SnSe$_{2}$ monolayer on a polar CuInP$_{2}$Se$_{6}$ monolayer, √3×√3 on 1×1 cells, rotated by 30°, the polar layer strained to fit by r2SCAN+rVV10 (remark: not checked against measurements) => isotropic in-plane strain imposed on the CuInP$_{2}$Se$_{6}$ layer 3.01 %, magnitude of the electrostatic potential step across a lone CuInP2Se6 layer on this lattice 0.375 V, isotropic in-plane strain imposed on the SnSe$_{2}$ layer 0.00 %